DFT results

## reaction TiF* → Ti* + F* on Si/Ti-terminated C54-TiSi2(131) (axes a < b < c)
optB88-vdW//rev-vdW-DF2 results
remark: the same calculation in rev-vdW-DF2 missed its lab check
reaction barrier measured from the adsorbed reactant: 1.22 eV

## Ti(C₂H₅)I₃* → Ti(C₂H₄)I₃* + H* on the Al-terminated Al₃Ti(110) surface
optB88-vdW//rev-vdW-DF2 results
remark: the same calculation in rev-vdW-DF2 missed its lab check; further bonds break past the saddle
reaction barrier measured from the adsorbed reactant: 0.90 eV

## the reaction SiCl2OCH(CH2N(CH3)2)(CH3)* → dmap* + SiCl2* on Ni-terminated δ-Ni2Si(100) (axes b < a < c), dmap: 1-dimethylamino-2-propoxide
RPBE//rev-vdW-DF2 results
remark: the barrier may be too low, as DFT didn't follow the whole path
reaction barrier measured from the adsorbed reactant: 1.25 eV

## reaction RhO(Cp)* → Rh(Cp)* + O* on Rh(211)
RPBE//rev-vdW-DF2 results
remark: a bond is so stretched that an adsorbate may be little more than its pieces; the barrier may be far too high, as the path may not begin at the reactant's lowest pose
reaction barrier measured from the adsorbed reactant: 0.49 eV

## Al(CH₃)₃* → Al(CH₃)₂* + CH₃* on Mo(110) with 7.1 CH₃/nm² preadsorbed, supercell area of 1.12 nm²
RPBE//rev-vdW-DF2 results
remark: the layer rearranges into a higher form than its reference, and a lower one may exist; getting through the layer probably has a higher barrier; the reactant is unbound in this method, so this means little
reaction barrier measured from the adsorbed reactant: 1.94 eV

## the reaction MoF* → Mo* + F* on Mo/Si-terminated tetragonal MoSi2(110)
RPBE//rev-vdW-DF2 results
reaction barrier measured from the adsorbed reactant: 1.14 eV

## reaction AlH3(N(CH3)3)* → AlH3* + N(CH3)3* on Ir(111) precovered with 11.6 Al per nm², supercell area of 1.03 nm²
RPBE//rev-vdW-DF2 results
remark: the surface itself rearranges; an adsorbed state may be short-lived; the barrier may be too high, as the path starts above the reactants' lowest state; the saddle has no imaginary mode on a rigid slab; the search may have missed a lower arrangement of the layer
reaction barrier measured from the adsorbed reactant: 0.44 eV

## the reaction Cu(P(CH3)3)* → Cu* + P(CH3)3* on Cu(111)
RPBE//rev-vdW-DF2 results
reaction barrier measured from the adsorbed reactant: 1.05 eV

## the reaction Al(dmap)Cl2* → AlCl2* + dmap* on Al-terminated θ-CuAl2(001), dmap: 1-dimethylamino-2-propoxide
rev-vdW-DF2 results
remark: this method missed its lab check
reaction barrier measured from the adsorbed reactant: 1.73 eV
E_TS relative to the gas-phase reactant: -0.12 eV

## SiH₃SiH₂SiH₂* → SiH₃SiH₂* + SiH₂* on Si-terminated TaSi₂(101̄2)
r2SCAN+rVV10//rev-vdW-DF2 results
remark: the same calculation in rev-vdW-DF2 missed its lab check
reaction barrier measured from the adsorbed reactant: 0.58 eV

## (CH₃)₃CNH₂* → (CH₃)₃CNH* + H* on the Si-terminated Mo₅Si₃(110) surface
RPBE//rev-vdW-DF2 results
reaction barrier measured from the adsorbed reactant: 0.99 eV
E_TS relative to the gas-phase reactant: 0.94 eV

## CFO(ads) → CO(ads) + F(ads) on the Ru(0001) surface
rev-vdW-DF2 results
remark: this method missed its lab check
reaction barrier measured from the adsorbed reactant: 0.30 eV